r2SCAN gives indium (In) in I4/mmm, no. 139 (body-centred tetragonal structure, in tension along [100], other stresses relaxed) (remark: in r2SCAN the structure is unstable, or nearly so, even before it's strained) a distance between the In-In neighbours that the load stretches most (at 0% tensile strain) of 3.227 Å, a distance between the In-In neighbours that the load stretches most (at 1% tensile strain) of 3.259 Å, a distance between the In-In neighbours that the load stretches most (at 1.75% tensile strain) of 3.284 Å, a distance between the In-In neighbours that the load stretches most (at 2.1% tensile strain) of 3.296 Å and a distance between the In-In neighbours that the load stretches most (at 2.5% tensile strain) of 3.308 Å.